Computed values

Within PBEsol+DMFT, ScNiGa (space group P63/mmc) is found to have a long-time d-shell moment in the paramagnet (maximum over sites) of 0.037 μ_B, a largest instantaneous d-shell magnetic moment of 1.028 μ_B and a m*/m_band of 1.145.
Within PBEsol+SOC, CrSn4 (space group Im-3m) (same cell size and shape as CrAl4) is found to have a net magnetic moment μ of 0.32 Bohr magnetons per atom.
Mn2FePb (space group P4/mmm) was studied in vdW-DF-cx, where its volume equals 14.7 Å^3/atom.
NiCuTe (space group P4/nmm) was studied in DFT-r2SCAN, where its formation energy per atom equals -0.05 eV atom⁻¹.
ordered W0.5Mo0.5Pt2 (space group P4/mmm) was studied in PBEsol+DMFT, where its long-time d-shell moment in the paramagnet (maximum over sites) equals 0.143 μ_B, its largest instantaneous d-shell magnetic moment equals 1.773 μ_B and its m*/m_band equals 1.043.
CsScCdBr6 (space group P312) was studied in MACE-MPA-0 (machine-learned potential), where its bulk modulus equals 12 GPa.
C2V3Mo (space group P-3m1) was studied in PET-OMat-S (machine-learned potential), where its polycrystalline shear modulus in the Voigt-Reuss-Hill approximation equals 96.50 GPa, its modulus of elasticity (Hill average) equals 252.0 GPa, its elastic stiffness coefficient c11 equals 408.1 GPa, its elastic stiffness coefficient c12 equals 116.0 GPa, its elastic stiffness coefficient c13 equals 133.0 GPa and its elastic stiffness coefficient c33 equals 368.0 GPa.
Hf2Mo2C3N (space group Pmmm) was studied in MS-PBEl, where its electronic density of states near the Fermi level (within about 0.2 eV) equals 0.482 states/eV per atom.
Measurements on unstrained ZnSe (F-43m) find an electronic permittivity of 5.7 and a refractive index of 2.66 (wavelength given as 500-600 nm). Within DFT (LDA), zincblende zinc selenide (space group F-43m) (+3% uniaxial deformation along [001]) (remark: doubtful) is found to have a mean electronic dielectric constant ε∞ of 7.542 and an isotropically averaged refractive index n(λ → ∞) of 2.746.
BaHOAt (space group C2/m) was studied in DFT-HSE06, where its volume equals 29.5 Å^3/atom.
Within DFT-HSE06, WTiSi2 (space group Imm2) is found to have a formation energy per atom of -0.31 eV atom⁻¹.
Within DFT-r2SCAN, BaRh3B2 (space group P6/mmm) (under biaxial strain of +2% in the (0001) plane) is found to have a lattice parameter along the a axis of 5.857 angstrom, a c-axis length of 2.931 angstrom, a crystal density of 8.918 g/cc, an average nearest-neighbor distance ⟨dNN⟩ of 2.353 angstrom, a shortest bond length from Rh to its first coordination sphere of 2.238 angstrom and a maximum first-shell Rh–neighbour separation r_max of 2.238 angstrom.
Cs2HOCl (space group P21/m) was studied in mTASK, where its computed minimum direct energy gap equals 7.489 eV.
LiHgBiF6 (space group P3) (uniaxial ε_[0001] = +1%, ε⊥ = 0) was studied in DFT-r2SCAN, where its average nearest-neighbor distance ⟨dNN⟩ equals 2.175 angstrom, its shortest bond length from F to its first coordination sphere equals 2.088 angstrom and its maximum first-shell F–neighbour separation r_max equals 2.500 angstrom.
RuCuBi2O6 (space group R3) was studied in DFT-r2SCAN (remark: not the ground state; doubtful), where its volume equals 12.7 Å^3/atom.
Within DFT-PBEsol, Na2PtSe2 (space group Cmc21) (+2.4% uniaxial deformation along [010]) is found to have a volume of 22.5 Å^3/atom.